{"formula": "interstitial O at the Σ5 (310)[001] symmetric tilt grain boundary in θ-CuAl2", "case": "one solute atom per 0.91 nm²", "xc": "GGA-PBEsol", "remark": "not checked against measurements", "ΔW_sep per solute atom (Rice-Wang), solute at the most stable site of either fracture surface, negative for embrittlement [eV]": -0.24}
{"formula": "the gas-phase ion-pair formation e⁻ + WO(NH2) → WO⁺ + NH2⁻ + e⁻", "xc": "B2GP-PLYP-D3(BJ)//ωB97X-D3(BJ)", "remark": "not checked against measurements", "thermochemical threshold Eth(0 K) [eV]": 11.11}
{"formula": "dried amorphous SiO2, with strained, exposed Si and 1.4 free OH per nm²", "case": "surface Si atom (bonded to 4 O and H; 1.5 Å below the adsorbate-free surface's top heavy atom) beside intact adsorbed SiHMe3, coverage 0.69 per nm²", "xc": "HSE06 ΔSCF on r²SCAN+rVV10 geometries", "remark": "its lab check passed, but had no case like this; one small patch, and a learned potential made the glass; the surface is metastable, as it has a lower form; at best metastable, as a reacted form is lower", "Si 2p3/2 XPS peak position on a binding-energy scale zeroed at the adsorbate-free surface's vacuum level and calibrated with one measured line [eV]": 109.40, "EB(Si 2p3/2) − EB(substrate Si 2p3/2) [eV]": 0.55}
{"formula": "Ga-Zn-O in the amorphous phase (Ga:Zn at. ratio 2:1)", "case": "Ga atom (bonded to 5 O; 3.18 Å from the defect) at an O vacancy (charge 0; the missing O was bonded to 2 Ga and 1 Zn; nearest metals Ga at 1.5 Å, Ga at 1.7 Å, Zn at 2.2 Å, Ga at 3.2 Å and Ga at 3.3 Å)", "xc": "r²SCAN", "remark": "such values missed their lab check; a learned potential made the glass", "⁷¹Ga quadrupole coupling constant (C_Q) [MHz]": 13.7, "η (EFG)": 0.74}